Simulation summary

We ran r2SCAN ΔSCF on r2SCAN+rVV10 geometries on an F atom (bonded to Hf; F-Hf 1.96 Å) of intact adsorbed HfF4 on Si(100)-(2×1), with one Cl on each dimer atom (coverage 0.85 per nm²) (remark: not checked against measurements; at best metastable, as a reacted form is lower) and found that its core-level F 1s binding-energy shift (relative to F bonded to Hf in gaseous HfF4) is -2.51 eV, its initial-state part of the F 1s shift (relative to F bonded to Hf in gaseous HfF4) is -0.21 eV and its final-state (screening) part of the F 1s shift (relative to F bonded to Hf in gaseous HfF4) is -2.30 eV. We ran rev-vdW-DF2 on cyclo[CH2CH2CH2CH2CH2CH2] adsorbed on Mo/N-terminated β-Mo2N(001) (remark: this method missed its lab check on binding energies) and found that its harmonic free energy of adsorption at 10 Pa (200 °C) is 0.41 eV, its harmonic free energy of adsorption at 10 Pa (300 °C) is 0.64 eV and its harmonic free energy of adsorption at 10 Pa (400 °C) is 0.86 eV. When SiH2F2 on the Si-terminated (111) surface of C54-phase TiSi2 is calculated with detailed balance with unit sticking on rev-vdW-DF2 (remark: this method missed its lab check on binding energies; some starts fell apart, so it may be short-lived), the log10 of the desorption rate constant in s⁻¹ (200 °C) is 12.0, the log10 of the desorption rate constant in s⁻¹ (300 °C) is 12.6 and the log10 of the desorption rate constant in s⁻¹ (400 °C) is 13.1. When Rh7B3 in P6_3mc, #186 (r²SCAN geometry) is calculated with r2SCAN meta-GGA, the mean Fermi velocity is 1.79 ×10⁵ m/s. We ran DFT (PBEsol) on anatase TiO2 ((100) film at -1% biaxial strain, space group Imma, the ideal anatase cell's axes) (remark: the same calculation in r2SCAN+rVV10 missed its lab check; r2SCAN+rVV10 missed a lab check of how strain shifts anatase's soft mode) and found that its soft-mode frequency along a is 204 cm-1, its soft-mode frequency along b is 249 cm-1, its soft-mode frequency along c is 337 cm-1, its soft-mode share of the ionic permittivity along a is 0.86, its soft-mode share of the ionic permittivity along b is 0.74 and its soft-mode share of the ionic permittivity along c is 1. We ran HISS on interstitial H in amorphous In-Zn oxide (In:Zn = 1:2) (mean over samples) (remark: a learned potential made the glass; the activation energy is too high, to judge by measurements) and found that its long-range migration barrier from the deepest site (charge +1) is 1.40 eV. We ran PBEsol ΔSCF on r2SCAN+rVV10 geometries on a Ti atom (bonded to 4 O) of gaseous tetrakis(tert-butoxo)titanium (Ti(OtBu)4) (isolated molecular species) (remark: its calibration, in a metal, may not carry over; less sure for a transition metal in a compound) and found that its core-level Ti 2p3/2 binding energy (from the vacuum level, calibrated to one measured line) is 461.84 eV. We ran a collision-limit estimate on PBE0-D3(BJ) on the gas-phase reaction SnMe3(NEt2) → SnMe2(NEt2) + Me (remark: not checked against measurements) and found that its log10 of an upper bound on the high-pressure rate constant in s⁻¹ (200 °C) is -11.0, its log10 of an upper bound on the high-pressure rate constant in s⁻¹ (300 °C) is -5.9 and its log10 of an upper bound on the high-pressure rate constant in s⁻¹ (400 °C) is -2.3. When ion-pair production in the gas phase (e + WO2S → WOS⁺ + O⁻ + e) is calculated with B2GP-PLYP-D3(BJ)//ωB97X-D3(BJ) (remark: not checked against measurements; spin-contaminated), the thermochemical threshold energy at 0 K is 13.54 eV. When F on O's site next to Ga on Hf's site in HfZrO4 in Pc (an ordered alloy, in its lowest form at each charge) is calculated with HSE06 hybrid DFT (remark: not checked against measurements), the relaxation volume (charge 0) is -0.6 Å³, the slope of the formation energy with tensile biaxial strain in the (001) plane (charge 0) is 1 meV/% and the slope of the formation energy with tensile strain under uniaxial stress along [100] (charge 0) is -23 meV/%. When H2O adsorbed on a full inhibitor layer of iodoethane (bound by EtI → C2H5* + I*; 2.7 per nm²) on bare Cu(111) surface (10 Pa gas pressure, 1.48 nm² cell) is calculated with transition-state theory on rev-vdW-DF2//r2SCAN+rVV10 (remark: r2SCAN+rVV10 missed its lab check on layers' densities and losses), the log10 of the equilibrium fractional coverage by the intact molecule, ignoring reactions (250 °C) is -12.0. We ran RPBE//rev-vdW-DF2 on conversion of the ring species cyclo[CH(CH2CH3)CH2CH2CH2CH2]* to cyclo[C(CH2CH3)CH2CH2CH2CH2]* with release of H* onto Co(0001) (remark: not checked against measurements) and found that its reaction energy (each species adsorbed separately) is 1.06 eV. We ran HSE06 hybrid DFT on Al-site Mn (Mn_Al) in AlN (global-minimum configuration found for each charge state) (remark: not checked against measurements) and found that its transition level above the valence band top at a hydrostatic volume change of -1.5% (0/-1) is 2.384 eV, its transition level above the valence band top at a hydrostatic volume change of +1.5% (0/-1) is 2.247 eV, its transition level above the valence band top at -2% biaxial strain in the (001) plane (0/-1) is 2.486 eV, its transition level above the valence band top at +2% biaxial strain in the (001) plane (0/-1) is 2.129 eV, its transition level above the valence band top at -1% strain under uniaxial stress along [100] in the most favourable orientation (0/-1) is 2.352 eV and its transition level above the valence band top at +1% strain under uniaxial stress along [100] in the most favourable orientation (0/-1) is 2.282 eV. When the reaction PhPO3H2 → C6H6O3P* + H* (by O-H scission; PhPO3H2 = phenylphosphonic acid) on OH-terminated amorphous Al2O3 (7.2 OH nm⁻²) (supercell area of 1.11 nm²) is calculated with r2SCAN+rVV10 (remark: this method missed its lab check on barriers; a lower path may exist; includes a surface proton's move; one patch of a glass that a learned potential made; other bonds change too; the slab has a lower form), the activation barrier (from the adsorbed state) is 0.86 eV. We ran LAK on r2SCAN geometries on a Ga atom (bonded to 6 O; 3.74 Å from the defect) at an O vacancy holding one H (charge -1; as H on metal; the missing O was bonded to 3 In and 1 Ga; nearest metals Ga at 1.7 Å, In at 1.8 Å, In at 2.5 Å, Ga at 3.6 Å and Ga at 3.7 Å) in amorphous In-Ga-O with In:Ga = 1:1 (remark: such values missed their lab check; a learned potential made the glass; metals trap two of the electrons, and in HSE06 such forms are almost never as stable as charge +1) and found that its quadrupole coupling C_Q of ⁷¹Ga is -14.7 MHz. We ran r2SCAN meta-GGA on extra O atom at an interstitial site in an W(110)/a-Al2O3/W(110) sandwich (2.2 Å from the outermost atomic plane of the electrode at interface 1, 8.8×10¹³ cm⁻²) (remark: one site in one model) and found that its length of the O atom's shortest bond, to Al is 1.75 Å. When wurtzite AlN with P on 4.17% of the anion sites (stress-free, Al48P2N46 cell, single domain) is calculated with DFT-LDA (remark: not checked against measurements), the elastic constant C11 is 375 GPa, the elastic constant C12 is 140 GPa, the elastic constant C13 is 106 GPa, the elastic constant C33 is 360 GPa and the elastic constant C44 is 109 GPa. When interstitial O in amorphous In-Ga-Zn oxide (In:Ga:Zn = 1:3:2) (at a site where it rests at charge 0 as a peroxide ion, with O bonded to Ga at 1.92 Å, Zn at 2.12 Å, and O bonded to Ga at 1.89 Å, Zn at 2.00 Å, Fermi level at the conduction band minimum, against ½O2) is calculated with HSE06 hybrid DFT (remark: a learned potential made the glass; not checked against measurements, and a related check on crystals missed; one site in one model), the formation energy (charge 0) is 0.94 eV and the formation energy (charge -2) is -1.24 eV. When interstitial H near the Si(001)/Si2N2O interface (4.5 Å into the amorphous Si2N2O from interface 2, bonded to 1 N at charge +1, bonded to 2 Si at charge -1, Fermi level at the VBM of Si, against H2 molecules) is calculated with HSE06 hybrid DFT (remark: one site in one model; its depth differs with its charge; not checked against measurements), the formation energy (charge +1) is -1.40 eV. When Cl interstitial migration in cubic diamond (C) (path: the lowest for long-range travel, charge +1) is calculated with r2SCAN meta-GGA, the migration barrier is 0.68 eV. When Ca3Ga5 in Cmcm, #63 (r2SCAN-relaxed structure, a < b < c) is calculated with HSE06 + Boltzmann transport with a constant relaxation time (remark: the same calculation in r2SCAN missed its lab check on Hall coefficients for a constant mean free path; so anisotropic that a polycrystal's value can lie far from the mean), the ordinary weak-field Hall coefficient at 295 K (negative if electron-like) (field along a) is -3.60 ×10⁻¹⁰ m³/C, the ordinary weak-field Hall coefficient at 295 K (negative if electron-like) (field along b) is 6.76 ×10⁻¹⁰ m³/C, the ordinary weak-field Hall coefficient at 295 K (negative if electron-like) (field along c) is 10.8 ×10⁻¹⁰ m³/C and the ordinary weak-field Hall coefficient at 295 K (negative if electron-like) (averaged over directions) is 4.64 ×10⁻¹⁰ m³/C. We ran transition-state theory on optB88-vdW//r2SCAN+rVV10 on isopropoxodimethylaluminium adsorbed on a full inhibitor layer of acetylacetone (enol) (bound by Hacac → C5H7O2* + ½ H2; 2.5 per nm²), less one molecule per cell, on bare Ru(0001) (1.57 nm² cell) (remark: not checked against measurements; with estimated vibrations) and found that its Arrhenius activation energy of molecular desorption (250 °C) is 1.64 eV, its log10 of the rate constant of molecular desorption in s⁻¹ (150 °C) is 0.1, its log10 of the rate constant of molecular desorption in s⁻¹ (250 °C) is 3.9 and its log10 of the rate constant of molecular desorption in s⁻¹ (350 °C) is 6.4. When the reaction [C2H3O2]* + MoOF4 → F* + [C2H3O2]MoOF3 at a full inhibitor layer of acetic acid (bound by AcOH + NH2* → C2H3O2* + NH3; 4.3 per nm²) on amorphous Si3N4 film surface with NH2 and NH site densities of 4.3 and 4.3 nm⁻², respectively (supercell area of 1.16 nm²) is calculated with rev-vdW-DF2//r2SCAN+rVV10 (remark: not checked against measurements; its edge-sharing tetrahedra may be unusually reactive; its electronic state is in doubt; one patch of a glass that a learned potential made; the by-product is still bonded; the slab has a lower form), the reaction energy (from the separated reactants to an intermediate that still holds the by-product) is 0.60 eV. When the reaction CH3CHCH* → CH3CCH* + H* on Si-terminated tetragonal MoSi2(112) is calculated with harmonic transition-state theory on optB88-vdW//rev-vdW-DF2 (remark: the same calculation in rev-vdW-DF2 missed its lab check on barriers; the surface itself rearranges; the saddle is mainly another motion than the bond's breaking), the log10 of the forward rate constant in s⁻¹ (200 °C) is -4.3, the log10 of the forward rate constant in s⁻¹ (300 °C) is -1.7, the log10 of the forward rate constant in s⁻¹ (400 °C) is 0.2 and the log10 of the backward rate constant in s⁻¹ (300 °C, per site at unit coverages) is -0.7. When InAs (F-43m) with 6.25% of the As atoms replaced by Si (1.1×10²¹ cm⁻³) (periodically repeated neutral impurity, at the pure host's r2SCAN+rVV10 lattice constants, SOC not included) is calculated with LAK on r2SCAN geometries (remark: the same calculation in HSE06 missed its lab check), the rise of the absorption edge is 0.527 eV, the optical effective mass of the holes is 0.502 m_e and the unscreened plasma energy is 1.75 eV. When an interstitial O atom at the asymmetrical (3 -4 0)/(2 -11 10) boundary of a Σ75 (52.2°) bicrystal of CsCl-type NiAl (rank 100 among 141 sites, lowest MLIP energy first, solute density 0.81 nm⁻²) is calculated with DFT (PBEsol) (remark: not checked against measurements; may depend on the cell's size), the segregation energy from its most stable site in bulk NiAl (negative if bound) is -0.21 eV. When Al–Sc vacancy pair in Al2Sc in Fd-3m, #227 is calculated with r2SCAN meta-GGA (remark: this method missed its lab check on diffusion in compounds), the effective formation energy (stoichiometric crystal at 300 °C) is 3.38 eV. We ran B3LYP-D4/C-PCM with 12 explicit outer waters on aqueous [Ta(C6H5O7)(OH)3]⁻ (octahedral, singlet, ligand bound by 1 alcohol O and 2 carboxyl O, protonated at carboxyl O; ligand, in any protonation state: citrate) and found that its mean bond length from Ta to the ligand's alcohol O is 2.028 Å, its mean bond length from Ta to the ligand's carboxyl O is 2.167 Å, its mean bond length from Ta to hydroxide is 1.908 Å, its number of hydrogen bonds donated to the outer waters is 3 and its number of hydrogen bonds accepted from the outer waters is 7. We ran HSE06 hybrid DFT on a Ga vacancy near the interface of Al2O3 on GaN(0001) (4.2 Å into the GaN from interface 2 (N-face (000-1) GaN against Al2O3), site bonded to 4 N) (remark: one site in one model; the defect moves or rebonds away from this site; this method missed its lab check) and found that its isotropic N-14 hyperfine coupling of the atom with the most spin (charge state +4) is 63.1 MHz. We ran r2SCAN-D4//ωB97X-D3(BJ) on the gas-phase ion-pair formation e⁻ + HfF4(PMe3) → HfF4⁻ + PMe3⁺ + e⁻ (remark: not checked against measurements) and found that its thermochemical threshold energy at 0 K is 8.01 eV. When Mn on Al sites at the (211) twin boundary in θ-CuAl2 (most favorable segregation site, 1 solute per 0.74 nm²) is calculated with r2SCAN meta-GGA, the shortest Mn-Cu distance from the solute is 2.61 Å, the shortest Mn-Al distance from the solute is 2.61 Å, the Bader charge of the Mn solute is 0.38 e, the Hirshfeld magnetic moment of the Mn solute is 3.68 μB and the Voronoi volume of the Mn solute is 15.4 Å³. When rock salt-type GaN:Zn,Nb (16.7% Zn, 8.33% Nb, relative to all cations) (zero pressure, one Ga36Zn8Nb4N48 SQS) is calculated with HSE06 on r2SCAN+rVV10 geometries (remark: this method missed its lab check), the calculated band gap (counting any defect levels) is 2.29 eV.